Relaxed structures from a DFT study of interstitial Ir in GaAs (F-43m)

They can include metastable forms and reference structures, such as a clean host or a free molecule. Learned potentials proposed many of the starting structures, and made any amorphous part.

A periodic cell (As128Ga128Ir, charge +1, net moment 2 μB), relaxed in r2SCAN:
257
Lattice="-11.3358 11.3358 11.3358 11.3358 -11.3358 11.3358 11.3358 11.3358 -11.3358" pbc="T T T"
Ga 8.503 11.329 -8.504
As 12.752 7.084 -7.081
As 9.92 9.916 -7.085
Ga 11.334 5.67 -5.664
Ga 8.493 8.503 -5.676
Ga 14.166 8.501 -5.659
Ga 5.666 11.329 -5.666
Ga 11.332 11.333 -5.664
Ga 8.497 14.155 -5.672
As 4.254 7.081 -4.252
As 9.912 7.086 -4.257
As 9.918 12.75 -4.251
As 7.07 15.567 -4.26
As 7.084 9.916 -4.249
Ga 5.613 2.889 -2.856
Ga 11.375 2.819 -2.794
Ga 17.018 2.845 -2.835
Ga 8.505 5.67 -2.835
Ga 14.169 5.667 -2.831
Ga 5.668 8.498 -2.835
Ga 11.329 8.504 -2.841
Ga 2.83 11.327 -2.832
Ga 8.505 11.333 -2.837
Ga 5.657 14.156 -2.835
Ga 2.835 17.005 -2.831
As 12.775 1.4 -1.394
As 9.919 4.245 -1.421
As 15.587 4.249 -1.419
As 4.223 4.279 -1.41
As 7.088 7.084 -1.417
As 12.741 7.084 -1.428
As 4.251 9.915 -1.415
As 9.922 9.92 -1.417
As 1.416 12.749 -1.415
As 7.092 12.754 -1.425
As 4.253 15.587 -1.419
As 6.962 1.541 -1.32
Ga 5.624 -0.005 0.046
Ga 11.347 0.018 0.046
Ga 2.825 2.835 0.001
Ga 14.182 2.837 0.013
Ga 19.841 2.818 -0.015
Ga 8.507 2.879 0.046
Ga 0.002 5.669 0.002
Ga 5.667 5.677 0.001
Ga 11.338 5.667 0
Ga 2.833 8.5 0.002
Ga 8.51 8.501 -0.003
Ga 14.153 8.506 -0.016
Ga 5.684 11.332 -0.015
Ga 2.834 14.171 -0.008
Ga 5.665 16.992 0.012
Ga 0.001 22.663 -0.003
As 7.07 -1.406 1.439
As 12.759 -1.423 1.424
As 4.225 1.426 1.443
As 9.909 1.433 1.439
As 15.589 1.409 1.42
As 21.253 1.407 1.409
As 12.75 4.249 1.418
As 18.412 4.226 1.392
As 1.414 4.251 1.42
As 7.076 4.277 1.443
As -1.417 7.089 1.424
As 4.251 7.088 1.42
As 9.922 7.084 1.418
As 15.559 7.08 1.39
As 1.412 9.919 1.424
As 7.095 9.92 1.409
As -1.422 12.744 1.421
As 4.276 12.762 1.392
As 1.423 15.614 1.39
As -1.418 18.417 1.42
As 1.418 21.251 1.418
Ga 5.657 -2.832 2.849
Ga 11.335 -2.832 2.838
Ga 14.17 -0.003 2.839
Ga -0.002 2.82 2.824
Ga 5.668 2.834 2.847
Ga 11.335 2.846 2.85
Ga 17.004 2.822 2.835
Ga 2.845 5.656 2.832
Ga 14.161 5.668 2.834
Ga 0.038 8.463 2.85
Ga 5.682 8.504 2.824
Ga 11.339 8.504 2.835
Ga 2.879 11.331 2.791
Ga 8.509 11.335 2.832
Ga -0.023 14.224 2.781
Ga 5.68 14.17 2.835
Ga 2.834 17.012 2.834
Ga -0.001 19.834 2.835
Ga 2.818 -0.003 2.85
Ga 8.497 0.005 2.851
Ga 8.505 5.684 2.851
Ga -2.841 11.342 2.856
As 1.513 12.876 4.129
As 18.418 1.406 4.249
As -1.427 4.231 4.237
As 15.561 4.226 4.243
As 4.272 9.929 4.236
As 7.096 12.755 4.249
As 4.276 15.613 4.243
As 12.754 -4.251 4.251
As 7.092 -4.242 4.251
As 4.243 -1.416 4.262
As 9.919 -1.416 4.254
As 15.586 -1.42 4.252
As 1.408 1.418 4.259
As 7.082 1.42 4.263
As 12.744 1.41 4.252
As 4.253 4.249 4.26
As 9.917 4.26 4.263
As 1.439 7.063 4.269
As 7.084 7.094 4.259
As 12.754 7.086 4.256
As -1.397 9.899 4.294
As 9.921 9.918 4.251
As -1.421 15.584 4.26
Ga -2.935 8.235 5.568
Ga 0.268 11.438 5.565
Ga 5.684 -5.652 5.672
Ga 11.34 -5.668 5.666
Ga 8.505 -2.83 5.671
Ga 14.17 -2.838 5.667
Ga 5.666 -0.001 5.676
Ga 11.332 -0.003 5.672
Ga 2.834 2.83 5.672
Ga 8.503 2.837 5.676
Ga 14.154 2.818 5.673
Ga 0.011 5.624 5.653
Ga 16.96 5.623 5.674
Ga 5.672 5.668 5.673
Ga 11.337 5.672 5.678
Ga 2.879 8.491 5.652
Ga 8.505 8.506 5.672
Ga -5.647 11.343 5.662
Ga 5.683 11.341 5.664
Ga -2.841 14.15 5.662
Ga 2.879 14.214 5.674
Ga -1.512 10.018 6.992
As 7.096 -7.076 7.084
As 4.251 -4.252 7.089
As 9.923 -4.25 7.084
As 1.416 -1.416 7.089
As 7.084 -1.418 7.088
As 12.752 -1.421 7.085
As 4.25 1.417 7.089
As 9.92 1.417 7.088
As 15.579 1.407 7.085
As 1.423 4.245 7.092
As 7.085 4.252 7.089
As 12.754 4.251 7.09
As -1.419 7.015 7.083
As -7.078 7.09 7.086
As 4.257 7.079 7.093
As 9.917 7.086 7.089
As -4.209 9.9 7.106
As 1.49 9.923 7.081
As 7.087 9.92 7.085
As -7.082 12.745 7.081
As -1.397 12.712 7.105
As 4.272 12.768 7.076
As -4.243 15.584 7.081
As 1.412 15.581 7.086
Ir -0.12 8.626 8.384
Ga 11.339 -8.502 8.501
Ga 8.51 -5.664 8.504
Ga 14.152 -5.651 8.499
Ga 5.668 -2.832 8.506
Ga 11.329 -2.827 8.5
Ga 2.835 0.002 8.506
Ga 8.493 0.008 8.502
Ga -0.001 2.83 8.501
Ga 11.334 2.834 8.506
Ga 5.649 2.853 8.502
Ga -2.849 5.624 8.514
Ga 2.787 5.715 8.515
Ga 8.5 5.667 8.507
Ga -5.653 8.464 8.542
Ga 5.671 8.503 8.502
Ga 11.334 8.509 8.495
Ga 8.505 11.333 8.499
Ga 2.878 11.352 8.514
Ga -2.938 11.439 8.771
As 1.303 7.199 9.805
As 9.923 -7.085 9.92
As 7.089 -4.25 9.921
As 12.741 -4.24 9.921
As 4.253 -1.415 9.923
As 9.912 -1.41 9.918
As 1.418 1.418 9.92
As 7.073 1.429 9.914
As -1.41 4.245 9.925
As 9.917 4.248 9.924
As 4.227 4.275 9.912
As -4.233 7.063 9.942
As 7.084 7.084 9.92
As 12.754 7.096 9.908
As -7.079 9.919 9.915
As 4.257 9.913 9.925
As 9.917 9.915 9.919
As -9.918 12.749 9.919
As 7.084 12.746 9.91
As -1.421 9.925 9.994
Ga 5.667 -5.668 11.328
Ga 8.504 -2.832 11.335
Ga 0.004 0.002 11.337
Ga 5.669 0.011 11.336
Ga 11.334 -0.003 11.335
Ga -2.83 2.83 11.337
Ga 2.828 2.847 11.331
Ga 8.491 2.833 11.336
Ga 0.012 5.715 11.289
Ga 5.655 5.674 11.331
Ga 11.332 5.685 11.319
Ga -8.501 8.5 11.336
Ga 2.787 8.491 11.29
Ga 8.5 8.498 11.337
Ga 5.672 11.332 11.337
Ga -2.85 8.491 11.381
As 4.245 1.423 12.748
As 1.409 4.276 12.729
As 7.079 4.256 12.748
As 4.227 7.093 12.729
As 1.42 -1.415 12.756
As 7.093 -1.412 12.756
As -1.414 1.417 12.752
As -4.243 4.249 12.756
As -7.083 7.088 12.754
As -1.41 7.08 12.759
As 7.085 9.916 12.752
Ga 8.507 -5.712 14.127
Ga 5.614 -2.812 14.117
Ga 2.833 0.011 14.172
Ga 5.653 2.849 14.155
Ga -0.001 2.853 14.151
Ga -2.83 5.668 14.174
Ga 2.828 5.674 14.157
Ga 8.491 5.669 14.171
Ga 5.649 8.503 14.152
As 6.963 -4.346 15.466
As 4.254 -1.412 15.596
As 1.411 1.429 15.575
As 7.077 1.425 15.58
As -1.414 4.253 15.587
As 4.245 4.257 15.582
As 7.073 7.091 15.576
Ga 2.832 -2.832 17.007
Ga -0.001 0.009 16.995
Ga -2.827 2.837 17.005
Ga 2.833 2.833 16.993
Ga 5.669 5.669 16.993
As 1.415 -1.41 18.414
As -1.415 1.418 18.422
As 1.421 4.249 18.42
Ga 2.831 -0.002 19.836

A periodic cell (As128Ga128Ir, charge +1, net moment 2 μB), relaxed in HSE06:
257
Lattice="-11.3671 11.3671 11.3671 11.3671 -11.3671 11.3671 11.3671 11.3671 -11.3671" pbc="T T T"
Ga 8.526 11.36 -8.527
As 12.787 7.104 -7.1
As 9.947 9.944 -7.104
Ga 11.365 5.686 -5.68
Ga 8.517 8.526 -5.691
Ga 14.206 8.524 -5.675
Ga 5.681 11.36 -5.682
Ga 11.363 11.364 -5.679
Ga 8.521 14.194 -5.687
As 4.265 7.101 -4.263
As 9.939 7.106 -4.269
As 7.104 9.944 -4.261
As 9.946 12.786 -4.262
As 7.091 15.611 -4.271
Ga 5.628 2.898 -2.864
Ga 11.406 2.824 -2.802
Ga 17.064 2.851 -2.843
Ga 8.528 5.686 -2.843
Ga 14.207 5.682 -2.839
Ga 5.683 8.522 -2.842
Ga 11.36 8.527 -2.848
Ga 2.839 11.359 -2.84
Ga 8.529 11.364 -2.845
Ga 5.674 14.196 -2.843
Ga 2.844 17.052 -2.839
As 12.81 1.402 -1.398
As 4.235 4.291 -1.413
As 9.946 4.255 -1.426
As 15.629 4.26 -1.424
As 7.108 7.103 -1.421
As 12.776 7.103 -1.432
As 4.263 9.943 -1.418
As 9.95 9.947 -1.421
As 1.42 12.785 -1.419
As 7.112 12.789 -1.429
As 4.265 15.63 -1.424
As 6.979 1.547 -1.322
Ga 5.639 -0.006 0.047
Ga 11.378 0.014 0.042
Ga 2.832 2.843 0.002
Ga 14.22 2.845 0.012
Ga 19.895 2.826 -0.015
Ga 8.531 2.887 0.047
Ga 0.002 5.685 0.003
Ga 5.682 5.693 0.002
Ga 11.369 5.682 -0.001
Ga 2.84 8.524 0.003
Ga 8.533 8.524 -0.002
Ga 14.191 8.529 -0.017
Ga 5.7 11.364 -0.015
Ga 2.843 14.21 -0.009
Ga 5.681 17.039 0.012
Ga 0.001 22.727 -0.002
As 1.422 -1.424 1.422
As 7.091 -1.411 1.44
As 12.793 -1.428 1.427
As 4.237 1.431 1.448
As 9.937 1.434 1.44
As 15.631 1.412 1.423
As 21.312 1.411 1.414
As 18.462 4.237 1.396
As 1.417 4.263 1.424
As 7.095 4.289 1.448
As 12.784 4.26 1.421
As -1.421 7.11 1.43
As 4.262 7.109 1.424
As 9.95 7.103 1.422
As 15.602 7.098 1.394
As 1.415 9.947 1.43
As 7.114 9.948 1.414
As -1.425 12.779 1.426
As 4.289 12.798 1.396
As 1.427 15.658 1.394
As -1.422 18.468 1.424
Ga 11.366 -2.841 2.847
Ga 14.208 -0.004 2.846
Ga -0.002 2.829 2.833
Ga 17.05 2.829 2.842
Ga 2.853 5.672 2.84
Ga 14.199 5.683 2.841
Ga 5.697 8.528 2.833
Ga 11.37 8.527 2.842
Ga 2.888 11.362 2.798
Ga 8.532 11.367 2.84
Ga 5.696 14.21 2.842
Ga -0.023 14.265 2.787
Ga 2.842 17.06 2.841
Ga -0.001 19.889 2.842
Ga 5.674 -2.84 2.856
Ga 2.826 -0.003 2.859
Ga 8.521 0.005 2.858
Ga 5.683 2.843 2.855
Ga 11.365 2.851 2.856
Ga 8.528 5.7 2.859
Ga 0.039 8.487 2.86
Ga -2.848 11.374 2.866
As 1.519 12.914 4.138
As 7.112 -4.253 4.262
As 12.789 -4.263 4.263
As 4.255 -1.419 4.273
As 9.946 -1.42 4.266
As 15.628 -1.424 4.263
As 1.412 1.422 4.271
As 7.102 1.424 4.274
As 12.779 1.413 4.262
As 18.469 1.411 4.261
As -1.43 4.244 4.25
As 15.604 4.237 4.253
As 4.264 4.261 4.272
As 9.945 4.27 4.273
As 1.443 7.082 4.282
As 7.103 7.114 4.271
As 12.789 7.105 4.267
As -1.401 9.927 4.313
As 9.949 9.946 4.263
As 4.281 9.956 4.25
As 7.115 12.791 4.261
As -1.425 15.626 4.272
As 4.289 15.656 4.254
Ga -2.949 8.253 5.577
Ga 0.272 11.475 5.576
Ga 5.7 -5.667 5.687
Ga 11.371 -5.684 5.683
Ga 8.529 -2.838 5.687
Ga 14.209 -2.845 5.683
Ga 5.681 0 5.691
Ga 11.363 -0.003 5.687
Ga 2.841 2.839 5.689
Ga 8.526 2.845 5.691
Ga 14.193 2.826 5.687
Ga 0.011 5.641 5.671
Ga 17.006 5.637 5.69
Ga 5.687 5.684 5.689
Ga 11.368 5.687 5.692
Ga 2.884 8.514 5.671
Ga 8.528 8.529 5.688
Ga -5.66 11.374 5.678
Ga 5.699 11.372 5.68
Ga -2.848 14.186 5.678
Ga 2.888 14.254 5.69
Ga -1.511 10.037 7.015
As 7.114 -7.097 7.104
As 4.263 -4.264 7.109
As 9.95 -4.262 7.104
As 1.42 -1.42 7.109
As 7.104 -1.421 7.108
As 12.787 -1.424 7.104
As 4.261 1.421 7.109
As 9.947 1.422 7.108
As 15.622 1.411 7.104
As 1.426 4.257 7.113
As 7.105 4.265 7.109
As 12.79 4.263 7.109
As -1.427 7.039 7.099
As -7.097 7.11 7.105
As 4.268 7.1 7.113
As 9.945 7.106 7.109
As -4.213 9.926 7.125
As 7.107 9.947 7.105
As 1.486 9.952 7.099
As -1.401 12.739 7.125
As -7.101 12.779 7.101
As 4.281 12.801 7.096
As -4.254 15.626 7.101
As 1.415 15.622 7.105
Ir -0.121 8.646 8.405
Ga 11.37 -8.525 8.525
Ga 8.533 -5.68 8.527
Ga 14.191 -5.666 8.523
Ga 5.683 -2.84 8.53
Ga 11.36 -2.834 8.524
Ga 2.842 0.002 8.53
Ga 8.517 0.009 8.526
Ga -0.001 2.838 8.525
Ga 11.366 2.842 8.529
Ga 5.665 2.861 8.526
Ga -2.855 5.642 8.537
Ga 2.794 5.732 8.539
Ga 8.524 5.683 8.53
Ga 5.688 8.526 8.525
Ga 11.365 8.533 8.519
Ga 2.883 11.381 8.537
Ga 8.528 11.364 8.522
Ga -5.666 8.486 8.565
Ga -2.95 11.475 8.799
As 1.307 7.218 9.833
As 9.95 -7.104 9.949
As 7.108 -4.262 9.948
As 12.776 -4.251 9.949
As 9.939 -1.414 9.946
As 1.422 1.421 9.948
As 7.093 1.433 9.942
As 4.238 4.288 9.939
As 7.104 7.104 9.948
As 12.79 7.116 9.935
As -7.097 9.947 9.941
As 9.945 9.943 9.946
As -9.945 12.785 9.946
As 7.103 12.78 9.938
As 4.265 -1.419 9.951
As -1.413 4.257 9.952
As 9.945 4.26 9.951
As -4.244 7.082 9.969
As 4.268 9.939 9.952
As -1.427 9.952 10.012
Ga 0.013 5.732 11.32
Ga 2.794 8.513 11.32
Ga 5.682 -5.684 11.358
Ga 8.528 -2.84 11.366
Ga 0.004 0.002 11.369
Ga 5.685 0.011 11.368
Ga 11.365 -0.002 11.366
Ga -2.837 2.839 11.368
Ga 8.515 2.841 11.367
Ga 2.836 2.855 11.362
Ga 5.67 5.689 11.362
Ga 11.364 5.702 11.35
Ga -8.523 8.524 11.366
Ga -2.856 8.514 11.41
Ga 8.524 8.522 11.368
Ga 5.687 11.363 11.367
As 1.425 -1.42 12.791
As 7.114 -1.416 12.793
As -1.417 1.421 12.787
As 4.258 1.426 12.784
As -4.254 4.261 12.791
As 1.413 4.288 12.764
As 7.099 4.268 12.784
As -7.102 7.109 12.788
As -1.413 7.1 12.794
As 4.238 7.112 12.764
As 7.104 9.943 12.787
Ga 8.531 -5.73 14.165
Ga 5.628 -2.818 14.154
Ga 2.841 0.011 14.211
Ga 0 2.861 14.191
Ga 5.668 2.857 14.195
Ga -2.837 5.684 14.213
Ga 2.836 5.689 14.196
Ga 8.515 5.684 14.211
Ga 5.664 8.526 14.191
As 6.979 -4.361 15.505
As 4.267 -1.416 15.64
As 1.416 1.433 15.619
As 7.097 1.429 15.623
As -1.417 4.265 15.631
As 4.258 4.268 15.625
As 7.093 7.11 15.619
Ga -0.001 0.009 17.043
Ga 2.841 2.841 17.041
Ga 5.685 5.684 17.041
Ga 2.84 -2.84 17.054
Ga -2.835 2.845 17.052
As 1.42 -1.414 18.465
As -1.418 1.422 18.473
As 1.425 4.26 18.471
Ga 2.84 -0.002 19.891

A periodic cell (As128Ga128Ir, charge +1), relaxed in HSE06:
257
Lattice="-11.3671 11.3671 11.3671 11.3671 -11.3671 11.3671 11.3671 11.3671 -11.3671" pbc="T T T"
Ga 11.366 8.526 -8.524
As 9.937 9.941 -7.106
Ga 8.52 8.521 -5.684
Ga 11.349 11.357 -5.681
Ga 8.504 14.199 -5.675
As 4.265 7.1 -4.262
As 9.973 7.111 -4.288
As 7.102 9.945 -4.261
As 4.261 12.779 -4.254
As 9.938 12.787 -4.26
As 7.093 15.625 -4.254
As 4.26 18.472 -4.259
Ga 8.577 5.67 -2.884
Ga 17.05 2.85 -2.838
Ga 14.215 5.684 -2.85
Ga 5.687 8.517 -2.844
Ga 11.377 8.527 -2.848
Ga 2.843 11.357 -2.832
Ga 8.521 11.363 -2.838
Ga 5.676 14.202 -2.833
Ga 2.843 17.052 -2.837
As 7.173 7.104 -1.482
As 1.43 1.435 -1.406
As 4.274 4.262 -1.433
As 9.969 4.254 -1.436
As 15.629 4.267 -1.421
As 12.799 7.108 -1.431
As 4.258 9.92 -1.399
As 9.958 9.951 -1.425
As 1.424 12.782 -1.415
As 7.099 12.778 -1.412
As 4.26 15.629 -1.417
Ga 5.786 5.654 -0.093
Ga 0.003 0.006 0.002
Ga 17.05 0.004 0.008
Ga 8.558 2.822 -0.019
Ga 14.216 2.837 -0.005
Ga 19.877 2.84 -0.002
Ga 2.87 2.851 0.01
Ga 11.392 5.673 -0.018
Ga 17.044 5.687 -0.001
Ga 2.743 8.542 -0.006
Ga 8.556 8.508 -0.015
Ga 5.678 11.356 0.011
Ga 2.842 14.209 0.002
Ga 8.518 14.206 0.006
Ga 5.677 17.05 0.007
Ga 0.009 17.053 0.009
As 4.461 7.239 1.222
As 1.418 -1.419 1.421
As 18.47 -1.422 1.422
As 4.274 1.409 1.42
As 9.969 1.406 1.413
As 15.629 1.42 1.425
As 21.297 1.417 1.415
As 7.143 4.24 1.398
As 1.388 4.254 1.412
As 12.801 4.258 1.417
As 18.459 4.261 1.419
As 9.981 7.101 1.404
As 7.165 9.963 1.416
As 4.264 12.788 1.424
As 1.426 15.628 1.426
As -1.419 18.472 1.423
As 1.387 9.962 1.45
Ga 17.051 -2.844 2.843
Ga 2.844 -0.006 2.84
Ga 8.577 -0.043 2.829
Ga 14.215 -0.008 2.843
Ga 19.884 -0.003 2.845
Ga 5.786 2.749 2.812
Ga -0.043 2.835 2.849
Ga 11.392 2.823 2.831
Ga 17.044 2.841 2.845
Ga 8.592 5.643 2.802
Ga 14.213 5.682 2.841
Ga 11.382 8.525 2.842
Ga -0.087 8.566 2.841
Ga 2.824 11.399 2.847
Ga -0.01 14.217 2.838
Ga 5.686 14.211 2.845
Ga -2.843 17.053 2.842
Ga 2.848 17.051 2.84
Ga 2.593 5.736 2.895
Ga 5.673 8.669 2.851
Ga 8.555 11.392 2.853
Ir 4.889 6.145 3.302
As 1.391 1.408 4.245
As 7.142 7.055 4.213
As 4.265 -1.421 4.259
As 9.973 -1.446 4.269
As 15.631 -1.427 4.265
As 7.173 1.36 4.263
As 12.799 1.411 4.266
As 18.462 1.416 4.264
As 9.982 4.246 4.259
As -1.454 4.26 4.267
As 15.627 4.261 4.268
As 12.797 7.106 4.265
As 1.278 7.162 4.321
As 9.95 9.941 4.261
As -1.465 9.978 4.278
As 4.238 10 4.289
As 1.404 12.802 4.268
As 7.112 12.794 4.266
As -1.423 15.634 4.261
As 4.265 15.63 4.262
As 1.43 18.475 4.253
As 4.461 4.064 4.398
Ga 5.684 -5.682 5.681
Ga 11.366 -5.682 5.684
Ga 2.844 -2.841 5.679
Ga 8.52 -2.842 5.679
Ga 14.211 -2.846 5.684
Ga 5.687 -0.002 5.675
Ga 11.377 -0.006 5.686
Ga 17.046 -0.005 5.686
Ga 2.743 2.836 5.7
Ga 8.556 2.827 5.666
Ga 14.21 2.837 5.689
Ga -0.087 5.683 5.724
Ga 11.382 5.683 5.683
Ga 17.043 5.682 5.689
Ga -2.868 8.531 5.689
Ga 2.845 8.508 5.667
Ga 8.526 8.546 5.705
Ga -0.002 11.367 5.689
Ga 5.684 11.4 5.7
Ga -2.839 14.206 5.678
Ga 2.842 14.214 5.681
Ga -5.681 17.045 5.683
Ga 0.016 17.051 5.667
Ga 5.672 5.693 5.828
As 7.103 -7.103 7.103
As 12.785 -7.104 7.107
As 4.264 -4.261 7.098
As 9.937 -4.264 7.1
As 1.425 -1.415 7.098
As 7.102 -1.419 7.104
As 12.792 -1.428 7.111
As 4.258 1.443 7.078
As 9.958 1.416 7.11
As 1.387 4.292 7.121
As 7.165 4.258 7.122
As 12.793 4.261 7.11
As -1.465 7.119 7.136
As 9.951 7.103 7.1
As 1.426 9.939 7.098
As -4.276 9.951 7.109
As 7.089 9.952 7.111
As -1.42 12.787 7.104
As 4.257 12.802 7.114
As -4.254 15.627 7.099
As 1.426 15.633 7.098
As 4.238 7.131 7.159
Ga 11.37 -8.524 8.531
Ga 8.517 -5.68 8.522
Ga 14.211 -5.685 8.52
Ga 5.679 -2.84 8.52
Ga 11.349 -2.839 8.515
Ga 2.843 0.01 8.515
Ga 8.521 0.003 8.522
Ga -0.017 2.84 8.535
Ga 11.375 2.84 8.53
Ga 5.678 2.853 8.514
Ga -2.868 5.679 8.545
Ga -5.69 8.525 8.529
Ga -0.002 8.53 8.526
Ga 11.371 8.533 8.526
Ga -8.522 11.376 8.534
Ga -2.84 11.362 8.521
Ga 2.841 11.363 8.522
Ga 8.528 11.37 8.528
Ga -5.672 14.2 8.516
Ga 0.015 14.202 8.515
Ga 2.824 5.689 8.558
Ga 8.556 5.695 8.55
Ga 5.684 8.542 8.558
As 9.93 -7.111 9.942
As 7.094 -4.262 9.942
As 12.758 -4.28 9.933
As 4.261 -1.412 9.937
As 9.938 -1.419 9.945
As 1.424 1.427 9.941
As 7.099 1.429 9.936
As 4.264 4.265 9.946
As 12.785 7.106 9.946
As -7.107 9.946 9.949
As -1.42 9.946 9.946
As 9.949 9.95 9.948
As -4.254 12.782 9.94
As 1.428 12.783 9.942
As 7.097 12.785 9.944
As -1.433 4.262 9.953
As 9.961 4.26 9.959
As -4.276 7.105 9.957
As 1.404 7.109 9.96
As 7.112 7.107 9.952
As 4.257 9.956 9.96
Ga 11.324 -5.676 11.361
Ga 2.843 -2.836 11.362
Ga 8.504 -2.833 11.357
Ga 0.008 0.004 11.366
Ga 5.676 0.008 11.36
Ga 11.35 0.009 11.366
Ga 2.842 2.843 11.367
Ga 8.518 2.848 11.364
Ga -0.01 5.68 11.376
Ga 5.686 5.686 11.369
Ga -8.528 8.527 11.368
Ga -2.839 8.519 11.364
Ga 2.842 8.522 11.373
Ga 8.531 8.53 11.373
Ga -5.672 11.358 11.358
Ga 0.015 11.356 11.36
As 4.26 -4.258 12.786
As 9.913 -4.258 12.786
As 1.425 -1.416 12.787
As 7.093 -1.413 12.784
As -1.406 1.434 12.785
As 4.26 1.425 12.787
As 9.934 1.428 12.787
As -4.265 4.263 12.791
As 1.426 4.267 12.787
As 7.102 4.266 12.789
As -7.107 7.107 12.787
As -1.423 7.102 12.793
As 4.265 7.103 12.789
As -4.254 9.94 12.785
As 1.426 9.939 12.791
Ga 8.499 -5.683 14.21
Ga 5.676 -2.836 14.207
Ga 2.843 0.005 14.21
Ga 8.5 0.019 14.205
Ga 5.677 2.848 14.208
Ga 0.009 2.851 14.212
Ga -2.843 5.683 14.212
Ga 2.848 5.682 14.209
Ga -5.681 8.525 14.203
Ga 0.016 8.508 14.209
As 7.09 -4.26 15.632
As 4.26 -1.417 15.63
As 1.418 1.421 15.631
As 7.091 1.431 15.631
As -1.419 4.265 15.63
As 4.26 4.262 15.632
As -4.265 7.105 15.627
As 1.43 7.095 15.633
As 7.102 7.102 15.63
Ga 2.845 -2.837 17.055
Ga 0.004 0 17.059
Ga 5.678 0.003 17.051
Ga -2.836 2.848 17.055
Ga 2.839 2.842 17.052
As 1.427 -1.415 18.478
As -1.418 1.422 18.476
As 4.26 1.423 18.471
